Computed values

C12H8N4S4Zn (space group C2/c), (010)-oriented surface, outermost layer 2 S (out of C2H2S2), subsurface 2 C (out of C2H2), 2 N (out of ZnN2), 2 S, Zn (out of ZnN2), 2 H, 2 H (out of C2H2), 2 C, 2 C, 2 N, 2 C, C2H2 (out of C2H2S2) and 2 H by r2SCAN+rVV10 -> occupied surface-state energy relative to the VBM 0.77 eV, average surface stress (f_xx + f_yy)/2 (positive in tension) 0.0 N/m
ordered In0.5Ga0.5N (space group I-42d), Ce_In by hybrid DFT (HSE06) (remark: further charges may be stable) -> E(+1/0) - E_VBM 1.49 eV, E_CBM - E(+1/0) 0.01 eV
alpha-Al2O3 (space group R-3c), Ge on Al's site next to Zn on Al's site by PBE0 (remark: some electrons of Ge_Al–Zn_Al(-4) may be the host's own; Ge_Al–Zn_Al(-4) may not be converged; some electrons of Ge_Al(-3) may be the host's own) -> pair binding energy (energy released on pairing) for (Ge_Al-Zn_Al)[-4] from Ge_Al[-3] + Zn_Al[-1] -0.92 eV
Bi2Mg2Sr (space group P-3m1), (10-11)-oriented surface, outermost layer Mg, subsurface Bi by r2SCAN+rVV10 -> surface energy γ 0.50 J/m2
GaZn2CoSr (space group P4/mmm), (100)-oriented surface, outermost layer a half-occupied layer of SrZn, subsurface CoZnGa by DFT (r2SCAN) -> electron work function 3.00 eV
zinc-blende Si0.5Ge0.5, P_Ge, atomically ordered alloy by hybrid DFT (HSE06) (remark: shallow levels aren't counted) -> sole stable charge state q 1 e
La6SiP2Se3 (space group C2/m), (11-2) surface, ending in La6SiP2Se3 over La6SiP2Se3 by r2SCAN+rVV10 -> electron work function 2.87 eV
A15 IrV3, (111)-oriented surface, outermost layer a half-occupied layer of Ir, subsurface 3 V by DFT (r2SCAN) -> electron work function 4.05 eV
titanium diantimonide (space group I4/mcm), (110)-oriented surface, outermost layer a half-occupied layer of Sb, subsurface Sb by DFT (r2SCAN) -> electron work function 4.97 eV
CuB0.5Al0.5Se2 (space group I-42d), random solid solution by DFT (r2SCAN) -> enthalpy of formation -0.44 eV atom⁻¹
orthorhombic-I zirconium dioxide, V_Zr by r2SCAN with HSE06 band edges (remark: further charges may be stable) -> E(+2/+1) - E_VBM 1.07 eV, E_CBM - E(+2/+1) 4.30 eV, E(+1/0) - E_VBM 1.26 eV, E_CBM - E(+1/0) 4.12 eV, E(0/-1) - E_VBM 1.47 eV, E_CBM - E(0/-1) 3.91 eV
Hf3Te2 (space group I4/mmm), Mn as a dilute alloying solute by r2SCAN+rVV10 (remark: it replaces Hf; with a chemical potential of -0.29 eV for the replaced atom) -> heat of solution ΔH_sol from the pure element 0.79 eV
Ca3GeO0.25N0.75 (space group Pm-3m), random solid solution by DFT (r2SCAN) -> enthalpy of formation -1.09 eV atom⁻¹
4H-SiC (space group P63mc), interstitial F next to interstitial F by hybrid DFT (HSE06) (remark: the host may rearrange around F_i–F_i(+2)) -> metastable E(+2/+1) - E_VBM 1.39 eV, metastable E_CBM - E(+2/+1) 1.75 eV
diamond cubic Si (space group Fd-3m), P on Si's site next to a vacancy of Si by hybrid DFT (HSE06) (remark: another spin is within 0.1 eV) -> total spin moment for q = -1 0 μB
CaCu2S2 (space group P-3m1), interstitial Cu by r2SCAN with HSE06 band edges -> zero-phonon line for hole capture in charge state 0 2.26 eV, Franck–Condon relaxation energy on hole trapping by the 0 charge state 0.36 eV, emission peak energy for radiative hole capture in charge state 0 1.90 eV, PL band width W(300 K) for hole capture by the 0 state 0.34 eV
PdCuBiSe3 (space group P2_12_12_1), Ni_Cu, at the chemical potential limit most favorable to the defect by r2SCAN with HSE06 band edges (remark: further charges may be stable) -> formation energy (E_F = E_g/2) 0.27 eV
LaPdGe2 (space group Cmcm), (010) surface, ending in La over Ge by DFT (r2SCAN) -> electron work function 2.19 eV
Cu6LaCa2 (space group P6/mmm), (11-21)-oriented surface, outermost layer 3 Cu, subsurface Ca2La by DFT (r2SCAN) -> surface energy γ 0.89 J/m2
beta-silicon nitride, Ti_Si-V_N pair by hybrid DFT (HSE06) -> total spin moment for q = +3 0 μB, total spin moment for q = +1 0 μB, total spin moment for q = 0 1 μB, total spin moment for q = -1 0 μB, total spin moment for q = -2 1 μB
mercury(II) iodide nitrate (space group Pnma), (013)-oriented surface, outermost layer a half-occupied layer of I, subsurface a half-occupied layer of O, a half-occupied layer of O, a half-occupied layer of N, a half-occupied layer of O, a half-occupied layer of Hg, a half-occupied layer of Hg, a half-occupied layer of O, a half-occupied layer of N, a half-occupied layer of O, a half-occupied layer of O, a half-occupied layer of I and I by r2SCAN+rVV10 -> surface energy γ 0.25 J/m2
ordered Ba0.5Ca0.5Ga2O4 (space group Imm2), Ga_Ca, at the chemical potential limit most favorable to the defect by r2SCAN with HSE06 band edges -> formation energy (E_F = E_g/2) 1.04 eV
baryte (barium sulfate), Li_i, at the chemical potential limit most favorable to the defect by r2SCAN with HSE06 band edges (remark: further charges may be stable) -> formation energy (E_F = E_g/2) 0.80 eV
sulvanite VCu3S4 (space group P-43m), Vac_S, at the chemical potential limit most favorable to the defect by r2SCAN with HSE06 band edges (remark: further charges may be stable) -> formation energy (E_F = E_g/2) 2.62 eV
La2GeAt2 (space group P-3m1) by r2SCAN+rVV10 -> ionization potential (IP) of the isolated layer 4.90 eV, χ (monolayer) 4.30 eV, layer height h from lowest to highest nucleus 7.71 Å, monolayer strain on release from the crystal 0.0 %, stacking period per layer in the parent crystal 11.17 Å, shortest interlayer contact distance d_min 4.32 Å
InGeS3 (space group P-31m), (0001)-oriented surface, outermost layer 3 S, subsurface Ge by r2SCAN+rVV10 -> cleavage energy 16.9 meV/Å^2, average surface stress (f_xx + f_yy)/2 (positive in tension) 0.0 N/m
Zr2HfCa3N6 (space group C2/m), Li_Ca, Wyckoff position 2a (0, 0, 0) by hybrid DFT (HSE06) -> E(0/-1) - E_VBM 0.00 eV, E_CBM - E(0/-1) 1.41 eV
lithium cuprate (space group C2/m), (001)-oriented surface, outermost layer Li, subsurface O, from the bulk band edges by DFT (r2SCAN) -> E_vac − E_VBM 3.10 eV
orpiment (arsenic(III) sulfide), S_As, Wyckoff position 4e at (0.1, 0.31, 0.23) by hybrid DFT (HSE06) -> E(+1/-1) - E_VBM 1.35 eV, E_CBM - E(+1/-1) 1.37 eV
Al5Cu5Ca2 (space group Pmmm), (010)-oriented surface, outermost layer a half-occupied layer of Al, subsurface CaCu3 by DFT (r2SCAN) -> electron work function 3.98 eV
LaPO4 (space group P6222), (10-10) surface, ending in 2 O over LaP, from the bulk band edges by DFT (r2SCAN) -> electron affinity 1.98 eV
Al3Ba4Ge5 (space group P-6m2), (0001)-oriented surface, outermost layer Ba, subsurface AlGe and Ba and, on the other side, outermost layer AlGe, subsurface Ba by DFT (r2SCAN) -> mean specific surface energy 0.83 J/m2, average of the principal surface stresses (mean of both faces, tension positive) 0.7 N/m